DFT results

cubic HNbRu3 (Pm-3m) was studied in r2SCAN, where its density equals 11.00 g/cm³, its energy above competing phases equals -25 meV/atom, its cohesive energy equals 5.71 eV/atom and its states at Fermi level equals 0.77 per eV per atom.